Calculated properties

Q: What does r²SCAN+rVV10 give for a MoS2(0001) [R3m]/Na2O(110) [Fm-3m] junction?
A: The work of interfacial separation is 0.46 J/m^2, the shortest film–substrate distance is 2.86 angstrom and the interface dipole Δ is 1.13 eV.

Q: What does r²SCAN+rVV10 give for a Ni(111) [Fm-3m]/Co(111) [Fm-3m] junction?
A: The work of interfacial separation is 5.12 J/m^2, the shortest film–substrate distance is 2.45 angstrom and the work function of Ni minus that of Co is -0.27 eV.

Task: estimate the r²SCAN+rVV10 result for a GaN(11-20) [P63mc]/InGaN2(010) [Pmc21] [wurtzite (10-10)] junction.
Answer: work of interfacial separation 1.98 J/m^2, shortest film–substrate distance 1.54 angstrom and interface dipole Δ -0.27 eV

Task: estimate the r²SCAN+rVV10 result for Re(0001) on Pd2Si(11−21) (Fe2P structure).
Answer: work of separation (WoS) 3.93 J/m^2, work of adhesion (limited to the metal's work of cohesion) 3.93 J/m^2, wetting angle 77 ° and equilibrium interface separation d_eq 2.01 angstrom

Q: What does r²SCAN+rVV10 give for C2/m In2Ge2O7(110) on P3121 Te(10-10)?
A: The work of interfacial separation is 0.34 J/m^2, the shortest film–substrate distance is 2.60 angstrom and the interface dipole Δ is 0.64 eV.

Q: What does r²SCAN+rVV10 give for a Ni3Sn4(100) [C2/m]/Nb(100) [Im-3m] junction?
A: The work of interfacial separation is 4.02 J/m^2, the shortest film–substrate distance is 2.42 angstrom and the work function of Ni3Sn4 minus that of Nb is 0.58 eV.

Task: estimate the r²SCAN+rVV10 result for the Ag(111)/NiGe(210) interface.
Answer: work of separation (WoS) 1.91 J/m^2, work of adhesion (limited to the metal's work of cohesion) 1.91 J/m^2, wetting angle 57 ° and equilibrium interface separation d_eq 1.87 angstrom

Q: What does r²SCAN+rVV10 give for a SnO(001) [P4/nmm]/Lu2O3(100) [Ia-3] junction?
A: The work of interfacial separation is 0.76 J/m^2, the shortest film–substrate distance is 2.09 angstrom and the interface dipole Δ is 0.79 eV.